{"compound": "Pt3SnO8", "space_group": "P2/m", "method": "HSE06", "computed band gap [eV]": 2.63}
{"compound": "Zn3Ti4N7", "space_group": "R3", "method": "r2SCAN", "computed band gap [eV]": 0.00}
{"compound": "altaite (PbTe)", "method": "r2SCAN+rVV10", "computed band gap [eV]": 1.02, "lab value": "band gap = 0.29 eV (NaCl type, at L)"}
{"compound": "CsTaBr6", "space_group": "R-3", "method": "HSE06", "computed band gap [eV]": 2.96}
{"compound": "PbSn3As4", "space_group": "Cmmm", "method": "r2SCAN", "computed band gap [eV]": 0.00}
{"compound": "TiO2", "space_group": "Pbcn", "method": "HSE06", "computed band gap [eV]": 3.90, "lab value": "TiO2 (anatase, I41/amd): band gap = 3.2 eV (bulk value)"}
{"compound": "Tm15H4O15F11", "space_group": "P3m1", "method": "HSE06", "remark": "4f levels left out", "computed band gap [eV]": 5.40}
{"compound": "zinc-blende AlP", "space_group": "F-43m", "method": "DD-RSH-CAM", "computed band gap [eV]": 2.50, "lab value": "band gap = 2.43 eV (zincblende, 300 K, indirect)"}
{"compound": "AgTaI6", "space_group": "R-3", "method": "DD-r2SCANH with spin-orbit coupling", "computed band gap [eV]": 1.18}
{"compound": "Tl2AgBrCl2", "space_group": "Pnma", "method": "r2SCAN", "computed band gap [eV]": 2.83}
{"compound": "Mg2Sc3AlS8", "space_group": "R-3m", "method": "HSE06", "computed band gap [eV]": 2.56}
{"compound": "Li2Cd(CN2)2", "space_group": "P-3m1", "method": "HSE06", "computed band gap [eV]": 4.25}